Simulation summary

With r2SCAN meta-GGA, we obtain for Ca2InGaS5 [Cmc21] a mean electron mass of 0.44 m_e. With r2SCAN meta-GGA, we obtain for LiAgGa$_2$Se$_4$ [I-4, no. 82] a mean electron mass of 0.19 m_e.